Calculated properties

tetragonal B4LuRu4 (I4_1/acd, tetragonal) by DFT-r2SCAN (remark: metallic, and in good metals electrons carry most of the heat) -> ratio of bulk modulus to shear modulus 2.38, compressional wave velocity 6.37 km/s, shear sound velocity 3.31 km/s, average sound speed v_avg 3.70 km/s, θ_D 490 K, lower limit of lattice thermal conductivity 1.4 W/m·K
tetragonal Ag2GeHgS4 (I-42m, tetragonal) by DFT-r2SCAN -> ratio of bulk modulus to shear modulus 3.79, compressional wave velocity 3.85 km/s, shear sound velocity 1.70 km/s, average sound speed v_avg 1.92 km/s, θ_D 200 K, lower limit of lattice thermal conductivity 0.50 W/m·K
triclinic C16H15CdClN2O2S (P-1, triclinic) by r2SCAN+rVV10 -> ratio of bulk modulus to shear modulus 2.49, compressional wave velocity 3.38 km/s, shear sound velocity 1.73 km/s, average sound speed v_avg 1.94 km/s, θ_D 261 K, lower limit of lattice thermal conductivity 0.78 W/m·K
hexagonal CoIr5 (P-62m, hexagonal) by DFT-r2SCAN (remark: metallic, and in good metals electrons carry most of the heat) -> ratio of bulk modulus to shear modulus 2.18, compressional wave velocity 5.17 km/s, shear sound velocity 2.76 km/s, average sound speed v_avg 3.08 km/s, θ_D 383 K, lower limit of lattice thermal conductivity 1.0 W/m·K
Y2AuGa (P21/m) by DFT-r2SCAN (remark: metallic, and in good metals electrons carry most of the heat) -> ratio of bulk modulus to shear modulus 1.98, compressional wave velocity 4.16 km/s, shear sound velocity 2.28 km/s, average sound speed v_avg 2.55 km/s, θ_D 263 K, lower limit of lattice thermal conductivity 0.58 W/m·K
tetragonal Ni4P4Zr5 (I4/m, tetragonal) by DFT-r2SCAN (remark: metallic, and in good metals electrons carry most of the heat) -> ratio of bulk modulus to shear modulus 1.78, compressional wave velocity 6.61 km/s, shear sound velocity 3.75 km/s, average sound speed v_avg 4.16 km/s, θ_D 505 K, lower limit of lattice thermal conductivity 1.3 W/m·K
monoclinic AgZn8 (C2/m, monoclinic) by DFT-r2SCAN (remark: metallic, and in good metals electrons carry most of the heat) -> ratio of bulk modulus to shear modulus 2.65, compressional wave velocity 4.23 km/s, shear sound velocity 2.12 km/s, average sound speed v_avg 2.37 km/s, θ_D 291 K, lower limit of lattice thermal conductivity 0.80 W/m·K
tetragonal AgLa2Mg (P4/mmm, tetragonal) by DFT-r2SCAN (remark: metallic, and in good metals electrons carry most of the heat) -> ratio of bulk modulus to shear modulus 2.09, compressional wave velocity 3.50 km/s, shear sound velocity 1.89 km/s, average sound speed v_avg 2.11 km/s, θ_D 203 K, lower limit of lattice thermal conductivity 0.42 W/m·K
Na4NpO5 (I4/m) by DFT-r2SCAN -> ratio of bulk modulus to shear modulus 1.42, compressional wave velocity 4.55 km/s, shear sound velocity 2.74 km/s, average sound speed v_avg 3.03 km/s, θ_D 385 K, lower limit of lattice thermal conductivity 1.0 W/m·K
MgC2 (P42/mnm) by DFT-r2SCAN -> ratio of bulk modulus to shear modulus 2.84, compressional wave velocity 7.62 km/s, shear sound velocity 3.73 km/s, average sound speed v_avg 4.19 km/s, θ_D 534 K, lower limit of lattice thermal conductivity 1.5 W/m·K
orthorhombic Bi5Cs3Cu2S10 (Pnnm, orthorhombic) by r2SCAN+rVV10 -> ratio of bulk modulus to shear modulus 1.78, compressional wave velocity 3.28 km/s, shear sound velocity 1.86 km/s, average sound speed v_avg 2.06 km/s, θ_D 204 K, lower limit of lattice thermal conductivity 0.43 W/m·K
rock-salt AgCl (Fm-3m, cubic) by DFT-r2SCAN -> ratio of bulk modulus to shear modulus 6.03, compressional wave velocity 3.32 km/s, shear sound velocity 1.22 km/s, average sound speed v_avg 1.39 km/s, θ_D 149 K, lower limit of lattice thermal conductivity 0.42 W/m·K; vs measured: longitudinal speed of sound = 3.114 km/s (rock salt, 295 K, Hill average of single-crystal elastic constants, ultrasonic pulse), transverse speed of sound = 1.194 km/s (rock salt, 295 K, Hill average of single-crystal elastic constants, ultrasonic pulse), Debye temperature = 183 K
orthorhombic InRh6Sc5 (Cmmm, orthorhombic) by DFT-r2SCAN (remark: metallic, and in good metals electrons carry most of the heat) -> ratio of bulk modulus to shear modulus 2.30, compressional wave velocity 5.52 km/s, shear sound velocity 2.89 km/s, average sound speed v_avg 3.24 km/s, θ_D 379 K, lower limit of lattice thermal conductivity 0.97 W/m·K
Co2AlSi (P4/mmm) by DFT-r2SCAN (remark: metallic, and in good metals electrons carry most of the heat) -> ratio of bulk modulus to shear modulus 1.78, compressional wave velocity 7.53 km/s, shear sound velocity 4.27 km/s, average sound speed v_avg 4.75 km/s, θ_D 638 K, lower limit of lattice thermal conductivity 1.8 W/m·K
monoclinic Bi2GeO5 (C2/c, monoclinic) by DFT-r2SCAN -> ratio of bulk modulus to shear modulus 2.01, compressional wave velocity 3.35 km/s, shear sound velocity 1.83 km/s, average sound speed v_avg 2.04 km/s, θ_D 243 K, lower limit of lattice thermal conductivity 0.62 W/m·K
tetragonal Mo2O8SmTl (P4/nnc, tetragonal) by DFT-r2SCAN -> ratio of bulk modulus to shear modulus 1.77, compressional wave velocity 4.02 km/s, shear sound velocity 2.28 km/s, average sound speed v_avg 2.54 km/s, θ_D 303 K, lower limit of lattice thermal conductivity 0.77 W/m·K